First-principles data

LAK on r2SCAN geometries gives an In atom (bonded to 6 O at 2.11 to 2.40 Å) in amorphous InZnO_x (In/Zn = 1/1) (melt-quench model no. 5, without defects) (remark: such values missed their lab check, which had only other elements; a learned potential made the glass) a ¹¹⁵In nuclear quadrupole coupling constant (C_Q) of -205 MHz. r2SCAN gives interstitial Ag in HfZrO4 in Cmmm a QTAIM charge of the Ag atom with the defect in the +3 charge state of 1.08 e, a QTAIM charge of the Ag atom with the defect in the +2 charge state of 0.83 e, a QTAIM charge of the Ag atom with the defect in the +1 charge state of 0.51 e and a QTAIM charge of the Ag atom with the defect in the -1 charge state of -0.23 e. rev-vdW-DF2 predicts that the band of the Hf-Cl stretch of Cl bonded to Hf (one mode per cell) at the reacting site after the step O-H* + O-HfCl3* → (O)2HfCl2* + HCl (earlier: HfCl4 binds at O-H and loses Cl as HCl) on hydroxylated hexagonal La2O3(0001) surface with 10.0 OH/nm² (1.2 nm² per periodic cell) (remark: not checked against measurements; one of several forms of this termination; the product may have lower forms; less sure, as it couples to atoms that were held) has an infrared intensity per cell for polarization perpendicular to the surface of 41 km/mol. optB88-vdW//rev-vdW-DF2 predicts that an N,N'-dimethylacetamidinate (Me-amd) overlayer on the Al-terminated NiAl(100) surface (1.49 nm² cell, Me-amd: N,N'-dimethylacetamidinate) (remark: not checked against measurements) has a mean energy of formation per adspecies at a surface density of 0.7 nm⁻², relative to CH4(g), NH3(g) and H2(g) of 1.40 eV, a mean energy of formation per adspecies at a surface density of 1.3 nm⁻², relative to CH4(g), NH3(g) and H2(g) of 1.44 eV, a mean energy of formation per adspecies at a surface density of 2.0 nm⁻², relative to CH4(g), NH3(g) and H2(g) of 1.49 eV, a mean energy of formation per adspecies at a surface density of 2.7 nm⁻², relative to CH4(g), NH3(g) and H2(g) of 1.52 eV, a mean energy of formation per adspecies at a surface density of 3.3 nm⁻², relative to CH4(g), NH3(g) and H2(g) of 1.78 eV and a mean energy of formation per adspecies at a surface density of 4.0 nm⁻², relative to CH4(g), NH3(g) and H2(g) of 2.30 eV. rev-vdW-DF2 predicts that the Hf(CH3O)* → Hf* + CH3O* step on a HfSi(210) surface (b < c < a) terminated by Si (remark: this method puts whole depositions too far uphill) has a Δ_rE for separately adsorbed species of 0.98 eV. r2SCAN gives an extra Cl atom in amorphous Ta4N (in one cell, at the most stable site, with nearby atoms Ta 2.43, Ta 2.46, Ta 2.68, Ta 2.76, Ta 2.78 Å away) (remark: a most stable site has a host atom moved to another place, and a lower one may have been missed; a learned potential made the glass) a lowest of the three Cl vibrational frequencies with host atoms fixed of 139 cm^-1, a Cl vibrational frequency (host atoms fixed, middle of three modes) of 195 cm^-1 and a Cl vib. freq. (highest of 3, fixed host) of 361 cm^-1. r2SCAN gives Rh migration by the vacancy mechanism in NiSi2 in Fm-3m (on Ni's site, paired with a vacancy of Ni, rich limits set by the pure elements or spontaneous vacancies, ignoring other compounds) (remark: this method missed its lab check; an upper bound; diffusion in real samples may be far faster) a Q with thermal equilibrium vacancies (Ni-rich limit) of 5.98 eV and a Q with thermal equilibrium vacancies (Si-rich limit) of 5.64 eV. optB88-vdW on rev-vdW-DF2 geometries gives an ordered monolayer of the alkyne C10H18 (R-C≡CH → RCC* + ½ H2, R = octyl) on clean RuAl(110) surface (grafting density 3.19 molecules/nm², 2 per simulation cell) (remark: this kind of calculation missed its lab check; r2SCAN+rVV10's magnetism here may be an artefact; such changes were mostly too negative; noisy by about 0.05 eV) a work function shift ΔΦ on coating of -1.02 eV. ωB97M-V/SMD//B3LYP-D4 gives first TS, Si-Si cleavage of Si(OH)3-SiH2F (Si cluster) by OH⁻, aq. (3 further explicit waters, etchant at 1 mol/L, associative path; at this point: Si-O forms and H transfer) a Wiberg bond order between the central Si and the leaving Si of 0.86, an intrinsic atomic orbital (IAO) charge on the Si center of 1.51 e, a leaving Si atom charge (IAO) of 0.81 e and a WBI(Si–O, forming) of 0.16. RPBE//rev-vdW-DF2 predicts that the reaction CH3OH* → CH3* + OH* on Ru(0001) precovered with 3.1 Me-amd per nm² (1.59 nm² cell, Me-amd: N,N'-dimethylacetamidinate) (remark: the barrier may be too low, as DFT didn't follow the whole path; the reactant is unbound in this method, so this means little) has an E_a from the adsorbed reactant of 2.20 eV. TASK predicts that C on O's site with added H near the interface of amorphous SiO2 on amorphous InGaZnO4 (model 2) (1.9 Å into the amorphous InGaZnO4 from interface 1) (remark: one site in one model; a metastable level in HSE06; the glass itself may hold the carrier; its depth differs with its charge; the same calculation in HSE06 missed its lab check) has a (+1/0) charge transition level above the VBM of amorphous InGaZnO4 of 1.71 eV. r2SCAN with a full core hole gives an O atom (of a hydroxyl; neighbours Zn at 2.05 Å (which has 5 O), In at 2.22 Å (6 O), In at 2.25 Å (6 O); H at 0.967 Å; 0.97 Å from the defect) at interstitial H (charge +1; as a hydroxyl; nearest metals Zn at 2.6 Å, In at 2.7 Å, In at 2.8 Å, Ga at 3.2 Å and Ga at 3.2 Å) in low-density amorphous InGaZnO4 (5.53 g/cm³) (broadened by 1 eV, energy scale aligned to the experimental peak of ZnO) (remark: such values missed their lab check; a learned potential made the glass; includes a lasting rearrangement of the glass) an O K-edge absorption onset at a cross section of 0.25 Mb of 533.46 eV, a centroid energy of the O K-edge absorption spectrum between 528 and 548 eV of 539.43 eV, an oxygen K-edge absorption peak energy (1st of 4 peaks) of 535.1 eV, an absorption peak position E_peak at the O K edge (peak 2 of 4) of 536.4 eV, an energy of the 3rd of 4 peaks in the O K-edge XAS spectrum of 538.8 eV and an O K-edge XANES peak energy (peak 4 of 4) of 546.7 eV. r2SCAN-D4//ωB97X-D3(BJ) predicts that the gas-phase oxidative addition Mo(EtCp)2 + Si2H6 → Mo(EtCp)2(SiH3)2 (remark: the same calculation in ωB97M-V missed its lab check on activation energies) has a H(TS) − H(separated reactants) at 298 K on the triplet (S = 1) surface of 31.8 kJ mol⁻¹. RPBE//rev-vdW-DF2 gives Rh(PF3) adsorbed on Al/Rh-terminated RhAl(110) precovered with 4.0 Al(CH3) per nm² (1.01 nm² cell) (remark: the same calculation in rev-vdW-DF2 missed its lab check on clean surfaces) a formation energy relative to Rh(s), HF(g), PH3(g) and H2(g) of -2.44 eV and a change in adsorption energy relative to the clean surface (positive = weaker binding) of -0.92 eV. rev-vdW-DF2 gives an AbA–BcB–CaC–BcB–AbA-stacked 5-layer MoS2 slab (stacking order: bottom → top, anions: uppercase) (remark: not checked against measurements; this method probably binds layers somewhat too strongly) an interlayer binding energy per interface of 22.66 meV Å⁻². PBEsol predicts that La:HfO2 in the antipolar Pbca phase, 6.25 cation% La, with compensating V_O on 1.56% of O sites (in-plane lattice fixed to the polar phase's (111) plane at -2% biaxial strain, most stable orientation of this phase, one Hf30La2O63 special quasirandom structure) (remark: not checked against measurements) has a shortest edge length of the pseudo-cubic unit cell of 4.982 Å, an intermediate pseudocubic lattice parameter of 5.049 Å and a length of the longest pseudocubic cell edge of 5.212 Å.